Computed values

We ran rev-vdW-DF2 on Zr(NMe2)4 adsorbed on TiN(111), with a full layer of O in the places of the next N (coverage 0.68 per nm², reacted: split into ZrC6H18N3 (on O) and C2H6N (on Ti), 1 Zr-N bond opened) (remark: not checked against measurements; an idealized termination; other products may be lower) and found that its reactive adsorption energy from the gas (negative if exothermic) is -2.49 eV. We ran rev-vdW-DF2 on Br₂ adsorbate on a clean NiAl(110) substrate (coverage 1.08 per nm², reacted: split into 2 × Br (on Al and Ni), 1 Br-Br bond opened) (remark: the same calculation in r2SCAN+rVV10 missed its lab check) and found that its reactive adsorption energy from the gas (negative if exothermic) is -3.49 eV. We ran ωB97M-V//r²SCAN+rVV10 on H2O2 adsorbed on Si(100)-(2×1), with one NH2 and one H on each dimer, and every NH2 on the same side of the row (coverage 0.85 per nm², reacted: split into OH2 (unbound) and O (on Si), 1 O-O and 1 O-H bonds opened and 1 O-H bond formed) (remark: not checked against measurements; other products may be lower) and found that its reactive adsorption energy from the gas (negative if exothermic) is -6.04 eV. We ran vdW-DF2 on CF₂ adsorbed on θ-TaN(0001) terminated by a complete layer of NH at the sites of the next N (coverage 1.12 per nm², reacted: CHF2 (with H from the surface, on N)) (remark: not checked against measurements; an idealized termination; other products may be lower) and found that its reactive adsorption energy from the gas (negative if exothermic) is -2.83 eV. We ran r²SCAN+rVV10 on HfCl4 adsorbed on bare rutile SnO2(110) (coverage 0.78 per nm², reacted: split into HfCl3 (on O and Sn) and Cl (on Sn), 1 Hf-Cl bond opened) (remark: not checked against measurements; depends on the slab's thickness; other products may be lower) and found that its reactive adsorption energy from the gas (negative if exothermic) is -4.23 eV. When the NF₃/Si₀.₅Ge₀.₅(100) adsorption system, clean p(2×2) substrate with buckled dimers (coverage 0.82 per nm², reacted: split into NF (on Ge and Si), F (on Si) and F (on Ge), 2 F-N bonds opened) is calculated with RPBE-D3//r²SCAN+rVV10 (remark: the same calculation in r2SCAN+rVV10 missed its lab check; one random arrangement of the alloy; other products may be lower), the reactive adsorption energy from the gas (negative if exothermic) is -6.79 eV. When atomic O adsorbed on chlorinated α-Al2O3(0001), with 5.1 terminal Cl and 5.1 bridging OH per nm² (coverage 0.73 per nm², reacted: OCl (with Cl from the surface, on Al)) is calculated with ωB97M-V//r²SCAN+rVV10 (remark: not checked against measurements; other products may be lower), the reactive adsorption energy from the gas (negative if exothermic) is -2.45 eV. We ran ωB97M-V//r²SCAN+rVV10 on B₂H₆/β-Ga₂O₃(010) (clean surface) (coverage 0.73 per nm², reacted: split into B2H5 (on O) and H (on Ga), 1 B-H bond opened) (remark: not checked against measurements; the surface is metastable, as it has a lower form; other products may be lower) and found that its reactive adsorption energy from the gas (negative if exothermic) is -2.66 eV. We ran HSE06-D3//r²SCAN+rVV10 on HfCl4 adsorbed on GaAs(110), with one OH on each top Ga and one H on each top As (coverage 0.74 per nm², reacted: split into HfCl3 (on O) and Cl (on Ga), 1 Hf-Cl bond opened) (remark: not checked against measurements; the surface is metastable, as it has a lower form; other products may be lower) and found that its reactive adsorption energy from the gas (negative if exothermic) is -2.29 eV. We ran rev-vdW-DF2//r²SCAN+rVV10 on Zr(NEtMe)4 adsorbed on amorphous InGaZnO4 with 6.9 OH per nm² (coverage 0.43 per nm², reacted: ZrC12H33N4 (with H from the surface, on Ga and O)) (remark: not checked against measurements; one small patch, and a learned potential made the glass; the surface is metastable, as it has a lower form; other products may be lower) and found that its reactive adsorption energy from the gas (negative if exothermic) is -3.35 eV. When Zr(NMe2)4 adsorbed on bare monoclinic ZrO2(-111) (coverage 0.75 per nm², reacted: split into ZrC6H18N3 (on O and Zr) and C2H6N (on Zr), 1 Zr-N bond opened) is calculated with ωB97M-V//r²SCAN+rVV10 (remark: not checked against measurements; other products may be lower), the reactive adsorption energy from the gas (negative if exothermic) is -4.29 eV. We ran ωB97M-V//r²SCAN+rVV10 on CO on OH/H-terminated Ge(100)-(2×1), one of each per dimer, with the OH groups all on one side of the dimer row (coverage 0.78 per nm², reacted: CHO2 (with OH from the surface, on Ge)) (remark: not checked against measurements; other products may be lower) and found that its reactive adsorption energy from the gas (negative if exothermic) is -0.84 eV. We ran ωB97M-V//r²SCAN+rVV10 on O2 adsorbed on bare β-Si3N4(0001) (coverage 0.67 per nm², reacted: split into O (on N and Si) and O (on Si), 1 O-O bond opened) (remark: not checked against measurements; the surface is metastable, as it has a lower form; other products may be lower) and found that its reactive adsorption energy from the gas (negative if exothermic) is -2.33 eV. We ran r²SCAN+rVV10 on GaCl3 adsorbed on bare C54-TiSi2(001) (coverage 0.64 per nm², reacted: split into Ga (on Si) and 3 × Cl (on Ti), 3 Ga-Cl bonds opened) (remark: not checked against measurements; the thin slab distorts; counts from the monomer, though the vapour can be largely dimers; the surface is metastable, as it has a lower form; other products may be lower) and found that its reactive adsorption energy from the gas (negative if exothermic) is -4.20 eV. We ran vdW-DF2 on AlMe2(OiPr) adsorbed on bare Ti(0001) (coverage 0.84 per nm², reacted: split into AlC2H5 (on Ti), H (on Ti) and C3H7O (on Ti), 1 Al-O and 1 C-H bonds opened) (remark: the same calculation in r2SCAN+rVV10 missed its lab check; counts from the monomer, though the vapour can be largely dimers; other products may be lower) and found that its reactive adsorption energy from the gas (negative if exothermic) is -3.87 eV. We ran RPBE-D3//r²SCAN+rVV10 on acetic acid adsorbed on bare rutile TiO2(110) (coverage 0.87 per nm², reacted: split into C2H3O2 (on Ti) and H (on O), 1 O-H bond opened) (remark: depends on the slab's thickness; other products may be lower) and found that its reactive adsorption energy from the gas (negative if exothermic) is -1.64 eV. When MeSH adsorbed on bare Co(0001) (coverage 1.19 per nm², reacted: split into CH3S (on Co) and H (on Co), 1 S-H bond opened) is calculated with vdW-DF2 (remark: the same calculation in r2SCAN+rVV10 missed its lab check; other products may be lower), the reactive adsorption energy from the gas (negative if exothermic) is -1.25 eV. When BCl₃ adsorbed on amorphous SiO₂ (OSiMe3: 2.1 nm⁻², OH: 2.1 nm⁻²) (coverage 0.69 per nm², reacted: split into BCH3Cl2 (with CH3 from the surface, unbound) and Cl (on Si), 1 B-Cl bond opened) is calculated with HSE06-D3//r²SCAN+rVV10 (remark: not checked against measurements; one small patch, and a learned potential made the glass; the surface is metastable, as it has a lower form; other products may be lower), the reactive adsorption energy from the gas (negative if exothermic) is -0.99 eV. When SiMe3Cl adsorbed on bare bixbyite In2O3(111) (coverage 0.56 per nm², reacted: split into SiC3H9 (on O) and Cl (on In), 1 Si-Cl bond opened) is calculated with HSE06-D3//r²SCAN+rVV10 (remark: not checked against measurements; other products may be lower), the reactive adsorption energy from the gas (negative if exothermic) is -3.08 eV. When MoCl5 adsorbed on Ru(0001), with a quarter layer of O in hcp hollows (2×2) (coverage 0.99 per nm², reacted: split into MoCl4 (on Ru) and Cl (on Ru), 1 Mo-Cl bond opened) is calculated with r²SCAN+rVV10 (remark: not checked against measurements; other products may be lower), the reactive adsorption energy from the gas (negative if exothermic) is -5.03 eV. When MgCp2 adsorbed on bare NiSi(010), in the setting Pnma, whose b is the shortest axis (coverage 0.89 per nm², reacted: split into MgC5H5 (on Ni) and C5H5 (on Ni and Si), 5 Mg-C bonds opened) is calculated with r²SCAN+rVV10 (remark: not checked against measurements; the thin slab distorts; the surface is metastable, as it has a lower form; other products may be lower), the reactive adsorption energy from the gas (negative if exothermic) is -2.28 eV. We ran ωB97M-V//r²SCAN+rVV10 on dicobalt hexacarbonyl tert-butylacetylene adsorbed on bare monoclinic HfO2(-111) (coverage 0.76 per nm², reacted: 3 of its O on 1 Hf, 1 of its Co on 1 O, rearranged, and in the adsorbate 1 Co-C bond opened and 1 C-C and 2 Co-C bonds formed) (remark: not checked against measurements; other products may be lower) and found that its reactive adsorption energy from the gas (negative if exothermic) is -2.35 eV. When HCl/TiO₂-terminated tetragonal SrTiO₃(001) (clean) (coverage 0.83 per nm², reacted: split into Cl (on Ti) and H (on O), 1 Cl-H bond opened) is calculated with HSE06-D3//r²SCAN+rVV10 (remark: not checked against measurements; the real surface's reconstruction is left out; other products may be lower), the reactive adsorption energy from the gas (negative if exothermic) is -2.01 eV. When MoO₂Cl₂ adsorbate on a clean RuAl(110) substrate (coverage 1.00 per nm², reacted: split into MoOCl2 (on Al and Ru) and O (on Al and Ru), 1 Mo-O bond opened) is calculated with rev-vdW-DF2 (remark: the same calculation in r2SCAN+rVV10 missed its lab check; other products may be lower), the reactive adsorption energy from the gas (negative if exothermic) is -2.98 eV.